{"compound": "trigonal Cd3Be3Se2Te4", "space_group": "P3m1, trigonal", "method": "r2SCAN", "harmonic mean of the directional hole effective masses [m0]": 0.331}
{"compound": "tetragonal Lu2Ba2O5", "space_group": "P4/mmm, tetragonal", "method": "SCAN+rVV10", "harmonic mean of the directional hole effective masses [m0]": 1.501}
{"compound": "rhombohedral ordered Mg0.75Cd0.25Te0.25S0.75", "space_group": "R3m, rhombohedral", "method": "vdW-DF3-opt2", "harmonic mean of the directional hole effective masses [m0]": 0.559, "highest Gamma-point phonon wavenumber of the calculated cell [1/cm]": 318.9, "energy of mixing ΔE_mix (reference states: Mg3CdTe4 and Mg3CdS4, both in space group P-43m) [meV per atom]": 38.61}
{"compound": "SnZnSe2", "space_group": "R3m", "method": "LDA", "harmonic mean of the directional hole effective masses [m0]": 0.319}
{"compound": "monoclinic RbHI2", "space_group": "C2/c, monoclinic", "method": "r²SCAN+rVV10", "harmonic mean of the directional hole effective masses [m0]": 0.850}
{"compound": "tetragonal NbScPb2O6", "space_group": "P4/mmm, tetragonal", "method": "PBEsol+U", "remark": "doubtful", "harmonic mean of the directional hole effective masses [m0]": 0.454}
{"compound": "Ga5PSb4", "space_group": "I-4", "method": "PBEsol", "harmonic mean of the directional hole effective masses [m0]": 0.052, "G_Hill [GPa]": 34.73, "Young's modulus E in the Hill approximation [GPa]": 86.63, "elastic stiffness constant C11 [GPa]": 96.71, "elastic stiffness constant C12 [GPa]": 33.63}
{"compound": "monoclinic Cd2MgSeTe2", "space_group": "Cm, monoclinic", "method": "PBEsol", "harmonic mean of the directional hole effective masses [m0]": 0.237, "G_Hill [GPa]": 13.62, "Young's modulus E in the Hill approximation [GPa]": 36.95, "Poisson's ratio from the Hill-averaged bulk and shear moduli": 0.356, "longitudinal wave speed cL in a polycrystal [km s⁻¹]": 3.461}
{"compound": "monoclinic Cd3BeSeTe3", "space_group": "Cm, monoclinic", "method": "vdW-DF3-opt1", "harmonic mean of the directional hole effective masses [m0]": 0.234}
{"compound": "Ge2BiInSe5", "space_group": "Cm", "method": "r2SCAN", "harmonic mean of the directional hole effective masses [m0]": 0.279}
{"compound": "orthorhombic Al2PSbO8", "space_group": "Cmmm, orthorhombic", "method": "MGGAC", "harmonic mean of the directional hole effective masses [m0]": 1.480}
{"compound": "rhombohedral ordered Sc0.4In0.2Al0.4N", "space_group": "R3m, rhombohedral", "method": "r²SCAN+D3(BJ)", "harmonic mean of the directional hole effective masses [m0]": 0.650}
{"compound": "monoclinic ordered Ca2PI0.5Br0.5", "space_group": "P2/m, monoclinic", "method": "PBEsol+SOC", "harmonic mean of the directional hole effective masses [m0]": 0.654, "G_Hill [GPa]": 22.91, "Young's modulus E in the Hill approximation [GPa]": 57.02, "Poisson's ratio from the Hill-averaged bulk and shear moduli": 0.244, "longitudinal wave speed cL in a polycrystal [km s⁻¹]": 4.568}
{"compound": "orthorhombic ordered PbSnS1.5Te0.5", "space_group": "Amm2, orthorhombic", "method": "r²SCAN+rVV10", "harmonic mean of the directional hole effective masses [m0]": 0.115}
{"compound": "tetragonal ZnAgLiBr4", "space_group": "I-4, tetragonal", "method": "r2SCAN", "remark": "doubtful", "harmonic mean of the directional hole effective masses [m0]": 1.126}
{"compound": "hexagonal KGeSb", "space_group": "P6_3mc, hexagonal", "method": "PBEsol+D3", "harmonic mean of the directional hole effective masses [m0]": 0.238}
{"compound": "rhombohedral ordered Mg0.4Cd0.4Hg0.2Te", "space_group": "R3m, rhombohedral", "method": "r²SCAN+SOC", "harmonic mean of the directional hole effective masses [m0]": 0.162}
{"compound": "Pt2Si2S5O", "space_group": "Cm", "method": "r²SCAN+rVV10", "harmonic mean of the directional hole effective masses [m0]": 1.169, "highest Gamma-point phonon wavenumber of the calculated cell [1/cm]": 591.2}
{"compound": "orthorhombic AlGaBAs3", "space_group": "Imm2, orthorhombic", "method": "r2SCAN", "harmonic mean of the directional hole effective masses [m0]": 0.199}
{"compound": "monoclinic SrBaH3Cl", "space_group": "C2/m, monoclinic", "method": "optB88-vdW", "harmonic mean of the directional hole effective masses [m0]": 0.379}
{"compound": "orthorhombic Zn3MgCsAs3", "space_group": "Pmm2, orthorhombic", "method": "PBEsol", "remark": "doubtful: the gap is so narrow that the bands may be inverted", "harmonic mean of the directional hole effective masses [m0]": 0.250}
{"compound": "monoclinic ScLu3N2O3", "space_group": "Cm, monoclinic", "method": "r2SCAN", "harmonic mean of the directional hole effective masses [m0]": 2.698, "highest Gamma-point phonon wavenumber of the calculated cell [1/cm]": 728.0, "energy of mixing ΔE_mix (reference states: Lu4N2O3 and Sc4N2O3, both in space group C2/m) [meV per atom]": 3.873}
{"compound": "monoclinic In2Se2S", "space_group": "Cm, monoclinic", "method": "rev-vdW-DF2", "harmonic mean of the directional hole effective masses [m0]": 0.736}
{"compound": "orthorhombic ZnCuRbSe2", "space_group": "Cmme, orthorhombic", "method": "LDA", "remark": "doubtful", "harmonic mean of the directional hole effective masses [m0]": 0.956}
{"compound": "tetragonal SrK2SiO4", "space_group": "I-42m, tetragonal", "method": "SOGGA11", "remark": "doubtful", "harmonic mean of the directional hole effective masses [m0]": 4.721}
{"compound": "trigonal MgP2O6", "space_group": "P-31m, trigonal", "method": "r²SCAN+D3(BJ)-ATM", "harmonic mean of the directional hole effective masses [m0]": 2.642}
{"compound": "cubic Ta2Mg2O7", "space_group": "Fd-3m, cubic", "method": "PBEsol", "remark": "doubtful", "harmonic mean of the directional hole effective masses [m0]": 1.353}
{"compound": "orthorhombic ordered Hg0.4Zn0.6S0.8Se0.2", "space_group": "Imm2, orthorhombic", "method": "rMS-RPBEl", "harmonic mean of the directional hole effective masses [m0]": 0.265}
{"compound": "Be2AuGaSe4", "space_group": "I-42m", "method": "PBEsol", "harmonic mean of the directional hole effective masses [m0]": 0.263, "G_Hill [GPa]": 31.42, "Young's modulus E in the Hill approximation [GPa]": 82.46, "elastic stiffness constant C11 [GPa]": 101.0, "elastic stiffness constant C12 [GPa]": 56.44}
{"compound": "cubic CaTeF6", "space_group": "Fm-3m, cubic", "method": "PBEsol", "harmonic mean of the directional hole effective masses [m0]": 1.289, "G_Hill [GPa]": 20.95, "Young's modulus E in the Hill approximation [GPa]": 55.90, "elastic stiffness constant C11 [GPa]": 145.8, "elastic stiffness constant C12 [GPa]": 11.36}
{"compound": "Rb4Sr4AsPBi2", "space_group": "I4mm", "method": "PBEsol", "remark": "doubtful", "harmonic mean of the directional hole effective masses [m0]": 0.765}
{"compound": "triclinic AlSnCsF6", "space_group": "P1, triclinic", "method": "r2SCAN", "remark": "doubtful", "harmonic mean of the directional hole effective masses [m0]": 2.154, "G_Hill [GPa]": 12.51, "Young's modulus E in the Hill approximation [GPa]": 31.96, "Poisson's ratio from the Hill-averaged bulk and shear moduli": 0.278, "longitudinal wave speed cL in a polycrystal [km s⁻¹]": 3.143}